β-silicon nitride (space group P63/m), Si monovacancy, charge 0, spin 1, about Cs symmetry, nucleus: N with 3 Si at 1.74 Å, 2.79 Å from the atom with the most spin, mean of 2 alike; r2SCAN on HSE06 geometries (remark: in a test radical the isotropic part was over 25% off the all-electron value); isotropic hyperfine parameter A_iso of ¹⁴N 2.30 MHz; ¹⁴N dipolar HFCC A_dip (A∥ = A_iso + 2A_dip) 1.04 MHz
wurtzite gallium nitride (space group P63mc), As incorporated on the Ga sublattice, charge +1, spin 1/2, about C3v symmetry, nucleus: N with 1 As at 1.91 Å and 3 Ga at 1.99 to 2.01 Å, 3.36 Å from the atom with the most spin, mean of 3 alike; r2SCAN on HSE06 geometries (remark: this charge is never the stable one; in a test radical the isotropic part was over 25% off the all-electron value); isotropic hyperfine parameter A_iso of ¹⁴N 51.4 MHz; ¹⁴N dipolar HFCC A_dip (A∥ = A_iso + 2A_dip) 5.25 MHz